{"compound": "tetragonal In2 Nb5 Si1", "space_group": "I4/mcm", "method": "DFT-r2SCAN", "E_f [eV per atom]": -0.3}
{"compound": "orthorhombic Ga2 Ge1 N4 Zn1", "space_group": "Pmc21", "method": "DFT-r2SCAN", "E_f [eV per atom]": -0.5}
{"compound": "triclinic O5 Sb1 Ta1", "space_group": "P-1", "method": "DFT-r2SCAN", "E_f [eV per atom]": -2.3}
{"compound": "tetragonal Mg4 Pd1 Pt1", "space_group": "I422", "method": "DFT-r2SCAN", "E_f [eV per atom]": -0.6}
{"compound": "Be2Sn2As3P", "space_group": "C2", "method": "DFT-r2SCAN", "E_f [eV per atom]": -0.3}
{"compound": "monoclinic Cd1 Ir1 O6 Sr2", "space_group": "P21/c", "method": "DFT-r2SCAN", "E_f [eV per atom]": -1.9}
{"compound": "rhombohedral Li2 O9 Ta2 Te1", "space_group": "R3c", "method": "DFT-r2SCAN", "E_f [eV per atom]": -2.4}
{"compound": "tetragonal As4 Si1 Zn3", "space_group": "I-42m", "method": "r2SCAN+rVV10", "E_f [eV per atom]": -0.1}
{"compound": "orthorhombic tetraphosphorus triselenide", "space_group": "Pnma", "method": "r2SCAN+rVV10", "E_f [eV per atom]": 0.0}
{"compound": "chalcopyrite lithium aluminum telluride", "method": "HSE06+D3", "E_f [eV per atom]": -0.8}
{"compound": "Mg2Cu3Al", "space_group": "R-3m", "method": "DFT-r2SCAN", "E_f [eV per atom]": -0.2}
{"compound": "trigonal H3 I5 Rb6 Si1", "space_group": "P3m1", "method": "r2SCAN+rVV10", "E_f [eV per atom]": -1.2}